## Si(100)-(2×1):H with one H bonded to each Si of every dimer, band of the skeletal bend at C bonded to three C and Ru (the higher in wavenumber of 2 such; 2 modes per cell) at the reacting site after the step Si-H* + Ru(EtCp)(dmpd) → Si-Ru(EtCp)* + Hdmpd (dmpd = 2,4-dimethylpentadienyl), 1.2 nm² cell
rev-vdW-DF2 results
remark: not checked against measurements; the product may have lower forms
infrared intensity per cell for polarization perpendicular to the surface: 1.1 km/mol

## bare α-quartz SiO2(0001), closed by siloxane bridges, band of the rock of CH3 bonded to C (mixed with the rock of CH2 bonded to C and N; the lower in wavenumber of 2 such; 2 modes per cell) at the reacting site after the step Hf(NEtMe)4 → Hf(NEtMe)3* + NEtMe*, 1.4 nm² cell
r²SCAN+rVV10 results
remark: not checked against measurements; the product may have lower forms
infrared intensity per cell for polarization perpendicular to the surface: 2.4 km/mol

## hydroxylated m-HfO2(001) with 7.6 bridging OH/nm², band of the antisymmetric Hf-O stretch of OH bonded to two Hf (mixed with the symmetric Hf-O stretch of OH bonded to two Hf; 2 modes per cell) at the reacting site before the step O-H* + HfCl4 → O-HfCl3* + HCl, 1.1 nm² cell
GGA-PBEsol results
remark: not checked against measurements; less sure, as it couples to atoms that were held; rough, from few k-points
per-cell infrared absorption intensity summed over x and y in the surface plane: 370 km/mol

## β-Si3N4(0001) with NH2 and NH coverages of 6.0 and 6.0 nm⁻², band of the rock of CH3 bonded to N (the 3rd highest in wavenumber of 3 such; 4 modes per cell) at the reacting site before the step N-Hf(NH2)(NMe2)2* + NH3 → N-Hf(NH2)2(NMe2)* + HNMe2 (earlier: Hf(NMe2)4 binds at N-H and loses NMe2 as HNMe2, then NH3 replaces the grafted group's NMe2 with NH2, releasing HNMe2), 1.5 nm² cell
rev-vdW-DF2 results
remark: not checked against measurements
infrared intensity per cell for polarization perpendicular to the surface: 1.7 km/mol

## amorphous InGaZnO4 surface carrying 6.9 × 10¹⁴ OH/cm², band of the bend of OH bonded to Ga and In (the highest in wavenumber of 4 such; one mode per cell) at the reacting site after the step O-H* + O-WF5* → (O)2WF4* + HF (earlier: WF6 binds at O-H and loses F as HF), 1.2 nm² cell
rev-vdW-DF2 results
remark: not checked against measurements; one small patch, and a learned potential made the glass; the product may have lower forms
infrared intensity per cell for polarization perpendicular to the surface: 3.8 km/mol